First-principles data

Crystal  Space group  System  Theory  Remark  Result
aqueous [AsO(C2H3O2)(OH)]⁻  -  trigonal pyramidal, singlet, ligand bound by 1 carboxyl O; ligand, in any protonation state: acetate  B3LYP-D4/C-PCM with no outer waters  -  arsenic–carboxyl oxygen bond length 2.034 angstrom; bond length R(As–O_oxo) 1.682 angstrom; r(As-OH) 1.848 angstrom
a-InGaZnO₄ with 6.9 surface OH sites per nm²  -  band of the bend of OH bonded to Ga and In (the lower in wavenumber of 2 such; one mode per cell) at the reacting site after the step O-H* + TiCl4 → O-TiCl3* + HCl, simulation cell of 1.2 nm²  rev-vdW-DF2  not checked against measurements; one small patch, and a learned potential made the glass; the product may have lower forms  IR band intensity per simulation cell (electric field along the surface normal) 3.4 km/mol
amorphous multicomponent oxide with In, Ga and Zn cations in a mole ratio of 1:1:4  -  O atom (bonded to 2 In and 2 Zn; 2.64 Å from the defect) at interstitial H (charge -1; as H on metal; nearest metals Zn at 1.7 Å, In at 2.0 Å, Zn at 2.8 Å, In at 3.3 Å and Zn at 3.4 Å)  DFT-r2SCAN  such values missed their lab check; a learned potential made the glass; usually not the lowest form at this charge  nuclear quadrupole coupling constant C_Q of ¹⁷O -2.27 MHz; EFG asymmetry parameter η 0.52
monoclinic ZrO2  P21/c  Se on O's site, charge -1, spin 1/2, on the O site with 3 Zr at a mean 2.09 Å, about C1 symmetry, nucleus: Zr with 7 O at 2.04 to 2.34 Å and 1 Se at 3.42 Å, 4.03 Å from the atom with the most spin  DFT-HSE06  not checked against measurements; the sign means little, as η is near 1  ⁹¹Zr nuclear quadrupole coupling constant (NQCC) 28.5 MHz; EFG asymmetry parameter η 0.92